Computed values

With r2SCAN+rVV10, we obtain for the reaction B-N + NH3 → B-NH2 + H-N of one molecule with one B-N bond in amorphous sp²-bonded BN (at one 1.48 Å bond picked for a low transition state, with the attacked B bonded to 3 N, and the leaving N to 3 B at angles of 102° and 143° to the bond) (remark: the glass is a bond-switching model) a zero-point vibrational energy correction for the pre-reactive complex with respect to the separated molecule and glass of 0.16 eV.
With r2SCAN+rVV10, we obtain for the reaction Si-H + H2O → Si-OH + H2 of one molecule with one Si-H bond in non-crystalline SiCN hydrogenated to 39 at.% H (cell formula Si36N22C28H54) (at one 1.49 Å bond picked as typical, with the attacked Si bonded to 1 H, 1 N and 2 C, and the leaving H to 1 Si) (remark: the glass is a bond-switching model) a zero-point vibrational energy correction for the pre-reactive complex with respect to the separated molecule and glass of 0.09 eV, a ZPE correction to the barrier measured from the separated reactants (free gas and empty glass) of -0.02 eV and a zero-point vibrational energy correction to ΔE_rxn (from the separated molecule and glass, by-product taken out to the gas phase) of -0.14 eV.
Calculations on the reaction Si-O + HF → Si-F + H-O of one molecule with one Si-O bond in silicon oxycarbide (amorphous, 9 at% C, 0 at% H, model formula Si42C10O64) (at one 1.68 Å bond picked for a low product, with the attacked Si bonded to 3 O and 1 C, and the leaving O to 2 Si at an angle of 125° to the bond) with r2SCAN+rVV10 (remark: the glass is a bond-switching model) yield a zero-point vibrational energy correction for the pre-reactive complex with respect to the separated molecule and glass of 0.06 eV, a ZPE correction to the barrier measured from the separated reactants (free gas and empty glass) of 0.01 eV and a reaction-energy zero-point correction ΔZPE (free gas and pristine glass as reference) of 0.12 eV.
Calculations on the reaction Si-N + H2 → Si-H + H-N of one molecule with one Si-N bond in amorphous SiOCN (hydrogen content 11 at.%, cell composition Si40O40N18C10H14) (at one 1.71 Å bond picked as typical, with the attacked Si bonded to 1 O and 3 N, and the leaving N to 3 Si at angles of 117° and 135° to the bond) with r2SCAN+rVV10 (remark: the glass is a bond-switching model) yield a zero-point vibrational energy correction for the pre-reactive complex with respect to the separated molecule and glass of 0.20 eV.
Calculations on the reaction Si-O + H2O → Si-OH + H-O of one molecule with one Si-O bond in Si32C16O48H32 supercell representing OSG (SiCOH) with one CH2 bridge per three oxygen bridges (at one 1.64 Å bond picked as typical, with the attacked Si bonded to 2 O and 2 C, and the leaving O to 2 Si at an angle of 131° to the bond) with r2SCAN+rVV10 (remark: the glass is a bond-switching model) yield a zero-point vibrational energy correction for the pre-reactive complex with respect to the separated molecule and glass of 0.10 eV and a reaction-energy zero-point correction ΔZPE (free gas and pristine glass as reference) of 0.09 eV.
Calculations on the reaction Si-O + HCl → Si-Cl + H-O of one molecule with one Si-O bond in organosilica glass (SiCOH) with Si:CH3 = 3:2 (model composition Si27C18O45H54) (at one 1.65 Å bond picked for a low transition state, with the attacked Si bonded to 3 O and 1 C, and the leaving O to 2 Si at an angle of 127° to the bond) with r2SCAN+rVV10 (remark: the glass is a bond-switching model) yield a zero-point vibrational energy correction for the pre-reactive complex with respect to the separated molecule and glass of 0.06 eV and a reaction-energy zero-point correction ΔZPE (free gas and pristine glass as reference) of 0.12 eV.
Calculations on the reaction Ti-O + H2 → Ti-H + H-O of one molecule with one Ti-O bond in TiO2 in non-crystalline form (at one 2.22 Å bond picked as typical, with the attacked Ti bonded to 6 O, and the leaving O to 4 Ti at angles of 101°, 109° and 141° to the bond) with r2SCAN+rVV10 (remark: a learned potential made the glass; includes a lasting rearrangement of the glass) yield a zero-point vibrational energy correction for the pre-reactive complex with respect to the separated molecule and glass of 0.17 eV.
Calculations on the reaction Si-C + H2O → Si-OH + H-C of one molecule with one Si-C bond in Si40C44H60 model of a-SiC:H at 42 at% H (at one 1.91 Å bond picked for a low product, with the attacked Si bonded to 1 H and 3 C, and the leaving C to 1 H and 3 Si at angles of 101°, 103° and 131° to the bond) with r2SCAN+rVV10 (remark: the glass is a bond-switching model) yield a zero-point vibrational energy correction for the pre-reactive complex with respect to the separated molecule and glass of 0.08 eV, a ZPE correction to the barrier measured from the separated reactants (free gas and empty glass) of 0.03 eV and a reaction-energy zero-point correction ΔZPE (free gas and pristine glass as reference) of 0.12 eV.
Calculations on the reaction Si-O + NH3 → Si-NH2 + H-O of one molecule with one Si-O bond in amorphous Si4O5N2 (at one 1.61 Å bond picked as typical, with the attacked Si bonded to 3 O and 1 N, and the leaving O to 2 Si at an angle of 149° to the bond) with r2SCAN+rVV10 (remark: a learned potential made the glass) yield a zero-point vibrational energy correction for the pre-reactive complex with respect to the separated molecule and glass of 0.14 eV and a ZPE correction to the barrier measured from the separated reactants (free gas and empty glass) of 0.05 eV.
Calculations on the reaction Si-O + NH3 → Si-NH2 + H-O of one molecule with one Si-O bond in a-SiO2 (normal density, bond-switching model) (at one 1.64 Å bond picked for a low product, with the attacked Si bonded to 4 O, and the leaving O to 2 Si at an angle of 143° to the bond) with r2SCAN+rVV10 (remark: the glass is a bond-switching model) yield a zero-point vibrational energy correction for the pre-reactive complex with respect to the separated molecule and glass of 0.05 eV and a reaction-energy zero-point correction ΔZPE (free gas and pristine glass as reference) of 0.10 eV.
With r2SCAN+rVV10, we obtain for the reaction Hf-N + H2O → Hf-OH + H-N of one molecule with one Hf-N bond in Hf2Si2O5N2 in non-crystalline form (at one 2.01 Å bond picked for a low transition state, with the attacked Hf bonded to 3 O and 2 N, and the leaving N to 4 Hf at angles of 96°, 103° and 151° to the bond) (remark: a learned potential made the glass; other bonds change too) a zero-point vibrational energy correction for the pre-reactive complex with respect to the separated molecule and glass of 0.11 eV.
Calculations on the reaction Ge-O + H2 → Ge-H + H-O of one molecule with one Ge-O bond in GeO2 in non-crystalline form (at one 1.77 Å bond picked for a low transition state, with the attacked Ge bonded to 4 O, and the leaving O to 2 Ge at an angle of 116° to the bond) with r2SCAN+rVV10 (remark: a learned potential made the glass) yield a zero-point vibrational energy correction for the pre-reactive complex with respect to the separated molecule and glass of 0.04 eV.
Calculations on the reaction Si-N + NH3 → Si-NH2 + H-N of one molecule with one Si-N bond in amorphous Si2N2O (at one 1.79 Å bond picked for a low transition state, with the attacked Si bonded to 4 N, and the leaving N to 3 Si at angles of 93° and 156° to the bond) with r2SCAN+rVV10 (remark: a learned potential made the glass) yield a zero-point vibrational energy correction for the pre-reactive complex with respect to the separated molecule and glass of 0.16 eV, a ZPE correction to the barrier measured from the separated reactants (free gas and empty glass) of 0.04 eV and a reaction-energy zero-point correction ΔZPE (free gas and pristine glass as reference) of 0.11 eV.
With r2SCAN+rVV10, we obtain for the reaction Si-Si + H2O → Si-OH + H-Si of one molecule with one Si-Si bond in silicon-rich amorphous SiN:H containing 13 at.% hydrogen (modeled as Si52N56H16) (at one 2.37 Å bond picked for a low product, with the attacked Si bonded to 3 N and 1 Si, and the leaving Si to 3 N and 1 Si at angles of 98°, 98° and 117° to the bond) (remark: the glass is a bond-switching model) a zero-point vibrational energy correction for the pre-reactive complex with respect to the separated molecule and glass of 0.12 eV, a ZPE correction to the barrier measured from the separated reactants (free gas and empty glass) of -0.03 eV and a reaction-energy zero-point correction ΔZPE (free gas and pristine glass as reference) of 0.06 eV.
Calculations on the reaction B-C + H2O → B-OH + H-C of one molecule with one B-C bond in amorphous SiBCN with 8% H (modelled as Si28B24N54C8H10) (at one 1.59 Å bond picked for a low transition state, with the attacked B bonded to 2 N and 1 C, and the leaving C to 3 B and 1 Si at angles of 99°, 116° and 126° to the bond) with r2SCAN+rVV10 (remark: the glass is a bond-switching model; this glass's gap and easiest reactions may be those of defects) yield a zero-point vibrational energy correction for the pre-reactive complex with respect to the separated molecule and glass of 0.14 eV, a ZPE correction to the barrier measured from the separated reactants (free gas and empty glass) of -0.02 eV and a reaction-energy zero-point correction ΔZPE (free gas and pristine glass as reference) of 0.16 eV.
Calculations on the reaction C=C + H2O → C(OH)-CH of one molecule with one C=C bond in hydrogenated amorphous carbon (a-C:H) with 36% H (modelled as C96H54) (at one 1.37 Å bond picked for a low product, with the attacked C bonded to 1 H and 2 C, and the double bond's other C to 3 C at angles of 108° and 127° to the bond) with r2SCAN+rVV10 (remark: the glass is a bond-switching model) yield a zero-point vibrational energy correction for the pre-reactive complex with respect to the separated molecule and glass of 0.03 eV, a ZPE correction to the barrier measured from the separated reactants (free gas and empty glass) of 0.00 eV and a reaction-energy zero-point correction ΔZPE (free gas and pristine glass as reference) of 0.18 eV.
With r2SCAN+rVV10, we obtain for the reaction Mg-O + H2O → Mg-OH + H-O of one molecule with one Mg-O bond in CaMgSi2O6 in non-crystalline form (at one 1.97 Å bond picked as typical, with the attacked Mg bonded to 6 O, and the leaving O to 1 Si, 1 Mg and 1 Ca at angles of 101° and 129° to the bond) (remark: a learned potential made the glass; other bonds change too) a zero-point vibrational energy correction for the pre-reactive complex with respect to the separated molecule and glass of 0.12 eV.
With r2SCAN+rVV10, we obtain for the reaction As-Se + H2O → As-OH + H-Se of one molecule with one As-Se bond in As2Se3 in non-crystalline form (at one 2.4 Å bond picked as typical, with the attacked As bonded to 3 Se, and the leaving Se to 1 Se and 1 As at an angle of 97° to the bond) (remark: a learned potential made the glass) a zero-point vibrational energy correction for the pre-reactive complex with respect to the separated molecule and glass of 0.06 eV, a ZPE correction to the barrier measured from the separated reactants (free gas and empty glass) of -0.06 eV and a reaction-energy zero-point correction ΔZPE (free gas and pristine glass as reference) of -0.01 eV.
With r2SCAN+rVV10, we obtain for the reaction Si-CH3 + HCl → Si-Cl + CH4 of one molecule with one Si-CH3 bond in organosilica glass (SiCOH) with equimolar CH3 and Si (model composition Si22C22O33H66) (at one 1.84 Å bond picked as typical, with the attacked Si bonded to 3 O and 1 C, and the leaving C to 3 H and 1 Si at angles of 109°, 112° and 112° to the bond) (remark: the glass is a bond-switching model) a zero-point vibrational energy correction for the pre-reactive complex with respect to the separated molecule and glass of 0.05 eV, a ZPE correction to the barrier measured from the separated reactants (free gas and empty glass) of 0.06 eV and a zero-point vibrational energy correction to ΔE_rxn (from the separated molecule and glass, by-product taken out to the gas phase) of 0.08 eV.
Calculations on the reaction Si-F + NH3 → Si-NH2 + HF of one molecule with one Si-F bond in 7 at.% F-doped silica glass (SiOF) modeled as Si36F8O68 (at one 1.58 Å bond picked for a low transition state, with the attacked Si bonded to F at 1.58, O at 1.60, O at 1.61 and O at 1.62 Å, and the leaving F to Si at 1.58 Å, the 1st of 2 such) with r2SCAN+rVV10 (remark: the glass is a bond-switching model) yield a zero-point vibrational energy correction for the pre-reactive complex with respect to the separated molecule and glass of 0.16 eV and a zero-point vibrational energy correction to ΔE_rxn (from the separated molecule and glass, by-product taken out to the gas phase) of -0.04 eV.
With r2SCAN+rVV10, we obtain for the reaction P-O + H2 → P-H + H-O of one molecule with one P-O bond in phosphosilicate glass (P/Si molar ratio 0.125, simulated as Si32P4O74) (at one 1.59 Å bond picked as typical, with the attacked P bonded to 4 O, and the leaving O to 2 P at an angle of 133° to the bond) (remark: the glass is a bond-switching model) a zero-point vibrational energy correction for the pre-reactive complex with respect to the separated molecule and glass of 0.08 eV and a reaction-energy zero-point correction ΔZPE (free gas and pristine glass as reference) of 0.29 eV.
With r2SCAN+rVV10, we obtain for the reaction Si-O + HF → Si-F + H-O of one molecule with one Si-O bond in amorphous SiO_x (x = 1.5) in a supercell of composition Si44O66 (at one 1.65 Å bond picked for a low transition state, with the attacked Si bonded to 3 O and 1 Si, and the leaving O to 2 Si at an angle of 136° to the bond) (remark: the glass is a bond-switching model) a zero-point vibrational energy correction for the pre-reactive complex with respect to the separated molecule and glass of 0.07 eV and a reaction-energy zero-point correction ΔZPE (free gas and pristine glass as reference) of 0.10 eV.
Calculations on the reaction Si-Si + H2O → Si-OH + H-Si of one molecule with one Si-Si bond in hydrogenated a-Si containing 10 atomic percent hydrogen (represented by H12Si108) (at one 2.34 Å bond picked as typical, with the attacked Si bonded to 4 Si, and the leaving Si to 4 Si at angles of 106°, 106° and 109° to the bond) with r2SCAN+rVV10 (remark: a learned potential made the glass; some cells of the glass have a lower form) yield a zero-point vibrational energy correction for the pre-reactive complex with respect to the separated molecule and glass of 0.06 eV.
Calculations on the reaction Si-H + H2O → Si-OH + H2 of one molecule with one Si-H bond in amorphous hydrogenated silicon nitride (SiN:H) with 20 atomic percent hydrogen (simulation cell Si44N62H26) (at one 1.48 Å bond picked for a low transition state, with the attacked Si bonded to 1 H and 3 N, and the leaving H to 1 Si) with r2SCAN+rVV10 (remark: the glass is a bond-switching model) yield a zero-point vibrational energy correction for the pre-reactive complex with respect to the separated molecule and glass of 0.08 eV and a zero-point vibrational energy correction to ΔE_rxn (from the separated molecule and glass, by-product taken out to the gas phase) of -0.14 eV.
Calculations on the reaction B-O + HF → B-F + H-O of one molecule with one B-O bond in borosilicate glass with four B to 15 Si (modelled as Si30B8O72) (at one 1.37 Å bond picked for a low transition state, with the attacked B bonded to 3 O, and the leaving O to 1 B and 1 Si at an angle of 125° to the bond) with r2SCAN+rVV10 (remark: the glass is a bond-switching model) yield a zero-point vibrational energy correction for the pre-reactive complex with respect to the separated molecule and glass of 0.07 eV.
With r2SCAN+rVV10, we obtain for the reaction Si-N + NH3 → Si-NH2 + H-N of one molecule with one Si-N bond in amorphous Si3N4 (at one 1.74 Å bond picked as typical, with the attacked Si bonded to 4 N, and the leaving N to 3 Si at angles of 118° and 124° to the bond) (remark: a learned potential made the glass; other bonds change too) a zero-point vibrational energy correction for the pre-reactive complex with respect to the separated molecule and glass of 0.17 eV.
With r2SCAN+rVV10, we obtain for the reaction Si-O + H2 → Si-H + H-O of one molecule with one Si-O bond in OSG (SiCOH) with one methyl group per three Si atoms (modeled as Si30C10O55H30) (at one 1.63 Å bond picked for a low product, with the attacked Si bonded to 3 O and 1 C, and the leaving O to 2 Si at an angle of 145° to the bond) (remark: the glass is a bond-switching model) a zero-point vibrational energy correction for the pre-reactive complex with respect to the separated molecule and glass of 0.05 eV, a ZPE correction to the barrier measured from the separated reactants (free gas and empty glass) of 0.13 eV and a reaction-energy zero-point correction ΔZPE (free gas and pristine glass as reference) of 0.24 eV.
With r2SCAN+rVV10, we obtain for the reaction Si-O + NH3 → Si-NH2 + H-O of one molecule with one Si-O bond in amorphous SiO_x (x = 1.75) in a supercell of composition Si40O70 (at one 1.61 Å bond picked as typical, with the attacked Si bonded to 4 O, and the leaving O to 2 Si at an angle of 142° to the bond) (remark: the glass is a bond-switching model; other bonds change too) a zero-point vibrational energy correction for the pre-reactive complex with respect to the separated molecule and glass of 0.14 eV.
Calculations on the reaction Si-O + H2O → Si-OH + H-O of one molecule with one Si-O bond in HfSiO4 in non-crystalline form (at one 1.59 Å bond picked for a low transition state, with the attacked Si bonded to 4 O, and the leaving O to 1 Si and 1 Hf at an angle of 117° to the bond) with r2SCAN+rVV10 (remark: a learned potential made the glass; other bonds change too) yield a zero-point vibrational energy correction for the pre-reactive complex with respect to the separated molecule and glass of 0.12 eV.
Calculations on the reaction Ta-O + HF → Ta-F + H-O of one molecule with one Ta-O bond in Ta2O5 in non-crystalline form (at one 2.07 Å bond picked as typical, with the attacked Ta bonded to 6 O, and the leaving O to 3 Ta at angles of 106° and 106° to the bond) with r2SCAN+rVV10 (remark: a learned potential made the glass) yield a zero-point vibrational energy correction for the pre-reactive complex with respect to the separated molecule and glass of 0.08 eV.
Calculations on the reaction Si-O + H2O → Si-OH + H-O of one molecule with one Si-O bond in amorphous Y2Si2O7 (at one 1.66 Å bond picked as typical, with the attacked Si bonded to 4 O, and the leaving O to 1 Si and 2 Y at angles of 99° and 126° to the bond) with r2SCAN+rVV10 (remark: a learned potential made the glass; other bonds change too) yield a zero-point vibrational energy correction for the pre-reactive complex with respect to the separated molecule and glass of 0.11 eV and a reaction-energy zero-point correction ΔZPE (free gas and pristine glass as reference) of 0.12 eV.
Calculations on the reaction Ti-O + H2O → Ti-OH + H-O of one molecule with one Ti-O bond in TiSi2O6 in non-crystalline form (at one 1.81 Å bond picked as typical, with the attacked Ti bonded to 4 O, and the leaving O to 1 Si and 1 Ti at an angle of 155° to the bond) with r2SCAN+rVV10 (remark: a learned potential made the glass; other bonds change too) yield a zero-point vibrational energy correction for the pre-reactive complex with respect to the separated molecule and glass of 0.12 eV.